low-cristobalite SiO2(101) (single-silanol coverage: 4.9 nm⁻²), band of the symmetric Hf-C stretch of CH bonded to two C and Hf (mixed with the skeletal bend at Hf bonded to five C and three O; one mode per cell) at the reacting site before the step O-Hf(C5H5)(OH)2* + H2O → O-Hf(OH)3* + CpH (earlier: HfCp(NMe2)3 binds at O-H and loses NMe2 as HNMe2, then H2O replaces the grafted group's NMe2 with OH, releasing HNMe2 (twice)), 1.6 nm² supercell; PBEsol; mean length of the bonds involved in the stretch: 2.499 angstrom
NH2/NH-terminated β-Si3N4(0001) (6.0 NH2 nm⁻², 6.0 NH nm⁻²), band of the antisymmetric Si-N stretch of N bonded to Hf and two Si (one mode per cell) at the reacting site after the step N-HfCl(NH2)2* + NH3 → N-Hf(NH2)3* + HCl (earlier: HfCl4 binds at N-H and loses Cl as HCl, then NH3 replaces the grafted group's Cl with NH2, releasing HCl (twice)), 1.5 nm² supercell; rev-vdW-DF2 (remark: the product may have lower forms); mean length of the bonds involved in the stretch: 1.706 angstrom
bare amorphous InGaZnO4, band of the Al-O stretch of O bonded to Al and Ga (mixed with the Ga-O stretch of O bonded to Al and Ga; one mode per cell) at the reacting site after the step AlMe2* → AlMe* + Me* (earlier: AlMe3 monomer dissociates at its bond to Me), 1.2 nm² supercell; rev-vdW-DF2 (remark: one small patch, and a learned potential made the glass; the product may have lower forms); mean length of the bonds involved in the stretch: 1.702 angstrom
hydroxylated monoclinic HfO2(001) (bridging OH density 7.6 nm⁻²), band of the O-H stretch of hydrogen-bonded OH bonded to two Hf (one mode per cell) at the reacting site before the step O-H* + O-MoO2Cl* → (O)2MoO2* + HCl (earlier: MoO2Cl2 binds at O-H and loses Cl as HCl), 1.1 nm² supercell; PBEsol; mean length of the bonds involved in the stretch: 1.034 angstrom
clean Mo(110) surface, band of the symmetric Mo-C stretch of CH bonded to two C and three Mo (mixed with the Mo-C stretch of C bonded to three C and Mo; one mode per cell) at the reacting site after the step Pt(MeCp)Me3 → Pt(MeCp)Me2* + Me*, 1.1 nm² supercell; r2SCAN+rVV10 (remark: other bonds also changed, which the equation doesn't show; the product may have lower forms); mean length of the bonds involved in the stretch: 2.404 angstrom; axial component of the bond's Cartesian interatomic force constant: 2.4 eV/Å²; assigned motion's contribution to the vibrational band: 29 %
otherwise H-covered Si(001)-2×1, band of the symmetric Ge-H stretch of GeH3 bonded to Ge (one mode per cell) at the reacting site after the step Ge2H6(g) → Ge2H5* + H* (at the two atoms of one dimer (bare Si and bare Ge)), 2.4 nm² cell; rev-vdW-DF2 (remark: the product may have lower forms); mean length of the bonds involved in the stretch: 1.542 angstrom
clean Ru(0001) surface, band of the C-H stretch of CH3 bonded to Ru and Si (the lower in wavenumber of 2 such; 2 modes per cell) at the reacting site before the step SiMe3* → SiMe2* + Me* (earlier: SiMe3(NMe2) dissociates at its bond to NMe2), 1.0 nm² supercell; PBEsol; mean length of the bonds involved in the stretch: 1.156 angstrom